O* on Mo(321) with 5.4 pre-adsorbed I* per nm², lateral cell area: 1.11 nm² by rev-vdW-DF2 -> shortest O-Mo distance (adsorbate O, surface Mo) 1.99 Å